When Au_Zr in monoclinic zirconium oxide (P2_1/c, monoclinic) (defect charge of -3) is calculated with DFT-r2SCAN (remark: such values missed their lab check, which had only other elements), the initial-state Zr 3d core-level binding energy shift relative to the pristine crystal for an atom 4.0 Å from the defect center is -0.67 eV. We ran DFT-r2SCAN on Al on Hf's site next to Ta on Hf's site in HfZrO4 (Pc) (polar orthorhombic phase, Hf and Zr in alternate (001) planes, charge 0) (remark: such values missed their lab check, which had only other elements) and found that its initial-state Zr 3d core-level binding energy shift relative to the pristine crystal for an atom 4.5 Å from the defect center is -0.08 eV and its initial-state Zr 3d core-level binding energy shift relative to the pristine crystal for an atom 5.0 Å from the defect center is 0.15 eV.